DFT results

CaCr2Se4 in Imma by r2SCAN → density 4.84 g/cm³, energy above competing phases 52 meV/atom, cohesive energy 3.95 eV/atom
Li3La3Zn2Ge4 in P-3m1 by r2SCAN → density 5.52 g/cm³, energy above competing phases 44 meV/atom, cohesive energy 3.59 eV/atom, states at Fermi level 0.60 per eV per atom